Computed values

Within r2SCAN+rVV10, (111)-oriented polar orthorhombic HfO$_{2}$ (space group Pca2_1) between short-circuited (0001)-oriented ruthenium electrodes (6 cation planes thick, hcp Ru strained to fit the film, abrupt single-domain model, polarization counted from cubic fluorite, with 1/2 O removed for each outermost cation at its top interface) (remark: not checked against measurements) is found to have a difference between the polarities in the two interfaces' mean electron barrier (polarized up minus down) of -0.21 eV, an energy difference between the polarities (polarized up minus down) of -0.12 J/m² and a voltage on the top electrode that makes both polarities equally stable (to first order) of 0.19 V.